When Sr₂Pd₃In₂ (C2/m, No. 12) is calculated with DFT-r2SCAN, the plasma frequency is 4.30 eV, the Fermi velocity v_F (rms) is 5.60 ×10⁵ m/s, the ρλ is 16.3 ×10⁻¹⁶ Ω m², the smallest intraband plasma frequency is 3.20 eV, the largest principal plasma frequency is 4.98 eV and the resistivity–mean free path product along the best axis is 12.6 ×10⁻¹⁶ Ω m².
When BaLaFeTiO₆ (F4̄3m, No. 216) is calculated with r2SCAN+U, the maximum spin moment within an atomic sphere is 3.99 μ_B.
We ran r2SCAN+rVV10 shifted to the HSE06 gap on C16H16N2O2 (P-1) and found that its threshold energy for direct absorption of 1 per micrometer is 3.45 eV, its calculated absorption onset energy minus bandgap is 0.04 eV, its threshold energy for direct absorption of 10 per micrometer is 3.57 eV, its direct absorption coefficient at 589 nm is 0.00 per μm and its η_max of an ideal 0.5 μm thick solar cell (direct transitions only) is 1.4 %.
When Y3MnRh8 (R3m) is calculated with DFT-r2SCAN, the formation energy from the elements is -0.62 eV per atom.
When Ir₇Pt (Fm3̄m, No. 225) is calculated with DFT-r2SCAN, the mean atoms-in-molecules (AIM) basin volume for Ir is 14.3 Å3 and the mean atoms-in-molecules (AIM) basin volume for Pt is 14.4 Å3.
When SrIrGa₄ (Pmma, No. 51) is calculated with DFT-r2SCAN, the real part of the dielectric constant at a wavelength of 633 nm is 7.9 and the imaginary relative permittivity (2nk) at 633 nm is 29.
When Mg₃TiO₂(BO₃)₂ (Pmc2₁, No. 26) is calculated with DFT-r2SCAN, the occupation n_3d per Ti atom is 1.9, the titanium 3d band centre (filled states only, valence band top at zero) is -3.74 eV, the occupation n_2p per B atom is 1.0, the boron 2p band centre (filled states only, valence band top at zero) is -4.60 eV, the occupation n_2p per O atom is 5.1 and the oxygen 2p band centre (filled states only, valence band top at zero) is -2.95 eV.
When Co₅Pt₄ (I4/mmm, No. 139) is calculated with DFT-r2SCAN, the average volume per atom is 13.1 Å³/atom.
When Rb₂Pm₂HfTe₆ (C2/m, No. 12) is calculated with r2SCAN+rVV10 shifted to the HSE06 gap, the index of refraction at 589 nm for light polarized perpendicular to the ab-plane is 2.71, the refractive index n along [100] at λ = 589 nm is 3.54 and the n_b(589 nm) is 3.64.
When SeF (P1) is calculated with r2SCAN+rVV10, the effective mass of holes at 3° to the a-axis is 0.58 m_e, the hole mass 20° off [11̄0] is 13 m_e and the m_h* (15° from c*) is 39 m_e.
When Sc₁₄MgZr (Amm2, No. 38) is calculated with DFT-r2SCAN, the scandium 3d density of states at the Fermi energy per eV per scandium atom is 0.77 and the zirconium 4d density of states at the Fermi energy per eV per zirconium atom is 1.14.
We ran DFT-r2SCAN on Gd₂OSe₂ (Pnma, No. 62) and found that its conduction-band effective mass is 0.70 m_e.
We ran DFT-r2SCAN on PtInF6 (P-1) and found that its average volume per atom is 13.9 Å³/atom.
We ran DFT-r2SCAN on Pd₃Pt₂ (I4/mmm, No. 139) and found that its real part of the dielectric constant at a wavelength of 633 nm is -21 and its imaginary relative permittivity (2nk) at 633 nm is 20.
When LaTmS₃ (P2₁/m, No. 11) is calculated with DFT-r2SCAN, the mean atoms-in-molecules (AIM) basin volume for La is 20.4 Å3, the mean atoms-in-molecules (AIM) basin volume for Tm is 14.5 Å3 and the mean atoms-in-molecules (AIM) basin volume for S is 27.3 Å3.
We ran DFT-r2SCAN on Ca₂In₃Ga₂ (C2/m, No. 12) and found that its formation energy from the elements is -0.45 eV per atom.
We ran r2SCAN+U on AgNiPdF₆ (P4₂nm, No. 102) and found that its closest Ni–F contact distance is 1.97 Å, its closest Pd–F contact distance is 2.09 Å and its closest Ag–F contact distance is 2.15 Å.
When Cu₂PuCl₆ (P2₁/c, No. 14) is calculated with r2SCAN+U+rVV10, the electric field gradient (EFG) V_zz at copper nuclei is -1.71 ×10²¹ V/m², the Cu-site field-gradient asymmetry parameter is 0.74, the Cu NQCC (absolute value) is 9.09 MHz and the frequency of the uppermost Cu NQR line is 4.95 MHz.
When Ba2SrIn2O6 (I4/mmm) is calculated with r2SCAN shifted to the HSE06 gap, the calculated absorption onset energy minus bandgap is 0.85 eV, the threshold energy for direct absorption of 10 per micrometer is 4.98 eV, the direct absorption coefficient at 589 nm is 0.00 per μm and the η_max of an ideal 0.5 μm thick solar cell (direct transitions only) is 2.8 %.
When ordered Hf₀.₈Zr₀.₂C (I4/m, No. 87) is calculated with DFT-r2SCAN, the optical reflectivity R at 450 nm is 39 %, the optical reflectivity R at 550 nm is 43 %, the optical reflectivity R at 633 nm is 45 % and the optical reflectivity R at 650 nm is 46 %.
When Li3Cr3TiO8 (R-3m) is calculated with r2SCAN+U shifted to the HSE06 gap, the static refractive index n(0) is 2.05, the electronic part of the relative permittivity (ε_el) is 4.19, the n(589 nm) is 2.10, the double refraction at long wavelengths is 0.200, the birefringence Δn at 589 nm is 0.223 and the Abbe value is 30.
We ran DFT-r2SCAN on V₆AlAs (Pm3̄, No. 200) and found that its paramagnetic Curie–Weiss temperature is 18 K.
We ran DFT-r2SCAN on CaRh₄In₈ (I4/mmm, No. 139) and found that its mean atoms-in-molecules (AIM) basin volume for Ca is 14.4 Å3, its mean atoms-in-molecules (AIM) basin volume for Rh is 20.2 Å3 and its mean atoms-in-molecules (AIM) basin volume for In is 20.2 Å3.
We ran DFT-r2SCAN on RbClF₂ (P6₃/mmc, No. 194) and found that its closest Cl–F contact distance is 1.87 Å and its closest Rb–F contact distance is 2.83 Å.
We ran r2SCAN shifted to the HSE06 gap + SOC on CaPbI4 (C2/m) and found that its static refractive index n(0) is 2.26, its electronic part of the relative permittivity (ε_el) is 5.12, its n(589 nm) is 2.45, its double refraction at long wavelengths is 0.068, its birefringence Δn at 589 nm is 0.117 and its Abbe value is 7.2.
When Ca2Ni3ZnAs4 (P-4m2) is calculated with DFT-r2SCAN, the bare conduction-electron plasma energy E_p is 3.66 eV, the smallest eigenvalue of the unscreened plasma frequency tensor is 2.56 eV, the lowest plasmon frequency is 16.59 eV, the plasmonic figure of merit −ε′/ε″ at 633 nm is 0.01, the solar absorptance of an opaque sample is 48 % and the VLT (10 nm film) is 50 %.
We ran r2SCAN+U on NiGa2VO6 (C2/c) and found that its B/G ratio is 2.40, its longitudinal sound velocity is 7.15 km s⁻¹, its S-wave velocity V_S is 3.70 km s⁻¹, its Debye sound velocity v_D is 4.14 km s⁻¹, its Debye temperature θ_D is 560 K and its minimum phonon thermal conductivity is 1.7 W/m-K.
We ran DFT-r2SCAN on CaNi2Sn2 (C2/m) and found that its occupation n_3d per Ni atom is 9.0, its band center ε_3d − E_F of occupied Ni states is -1.77 eV, its occupation n_5s per Sn atom is 1.5, its band center ε_5s − E_F of occupied Sn states is -7.67 eV, its occupation n_5p per Sn atom is 3.1 and its band center ε_5p − E_F of occupied Sn states is -3.03 eV.
When C4H5N2O3P (P21/c) is calculated with r2SCAN + SOC, the valence-band spin-splitting energy is 0.00 meV, the VB spin-splitting coefficient α is 0.00 eV Å, the spin splitting of the conduction band is 0.00 meV and the linear spin-splitting coefficient of the conduction band is 0.00 eV Å.
When CaLa₂YS₄ (P2/m, No. 10) is calculated with DFT-r2SCAN, the average partial charge on calcium by Bader partitioning is 1.45 e, the average partial charge on lanthanum by Bader partitioning is 1.54 e, the average partial charge on yttrium by Bader partitioning is 1.84 e and the average partial charge on sulfur by Bader partitioning is -1.59 e.
We ran r2SCAN+rVV10 on Na₂TlHoI₆ (R3, No. 146) (remark: 4f levels left out) and found that its calculated minimum direct band gap is 3.47 eV, its calculated band gap with SOC is 3.02 eV and its calculated smallest same-k valence-to-conduction gap with SOC is 3.15 eV.
We ran DFT-r2SCAN on La₂Al₇ (P3̄m1, No. 164) and found that its formation energy from the elements is -0.40 eV per atom.